DFT results

| compound | space group | case | method | density of states N(E) averaged over approximately E_F ± 0.2 eV [states/eV per atom] |
|---|---|---|---|---|
| Ag2Ru5 | I4/mmm | - | r2SCAN+SOC | 1.011 |
| SnPbGe₂Te₆ | P312 | (0001) in-plane biaxial strain of -0.5% | DFT-HSE06 | 0.194 |